DFT results

Be2SnZn2Te5 (Imm2) / MACE-MPA-0 (machine-learned potential) / lowest Γ-point phonon frequency excluding acoustic modes (imaginary reported as negative): 16.22 cm-1
hexagonal NbBe₂ (P6/mmm) / DFT-PBEsol / lowest Γ-point phonon frequency excluding acoustic modes (imaginary reported as negative): 421.4 cm-1
BeGePAs (I212121) / PET-OMat-S (machine-learned potential) / lowest Γ-point phonon frequency excluding acoustic modes (imaginary reported as negative): 112.6 cm-1 / direction-averaged lattice contribution to the thermal conductivity at 300 K: 37.04 W/m-K / Tr(κL)/3 at 300 K with zero isotopic mass variance: 40.76 W/m-K
WAl5 (R32), +3.6% uniaxial strain along [1-100] / DFT-HSE06 / lowest Γ-point phonon frequency excluding acoustic modes (imaginary reported as negative): 143.4 cm-1
monoclinic MoSTe (Cm), +3% axial strain in the [010] direction / PET-OMat-S+D3(BJ) (machine-learned potential) / lowest Γ-point phonon frequency excluding acoustic modes (imaginary reported as negative): 82.45 cm-1
tetragonal Al₂Rh₃Fe (P4/mmm), -3% axial strain in the [100] direction / DFT-r2SCAN / lowest Γ-point phonon frequency excluding acoustic modes (imaginary reported as negative): 118.7 cm-1
rock-salt GaTe, -3% [111] uniaxial strain, lateral dimensions fixed / PET-OMat-S (machine-learned potential) / lowest Γ-point phonon frequency excluding acoustic modes (imaginary reported as negative): 80.81 cm-1
trigonal GaInAg₂O₄ (P3̄m1) / MACE-MPA-0 (machine-learned potential) / lowest Γ-point phonon frequency excluding acoustic modes (imaginary reported as negative): 35.27 cm-1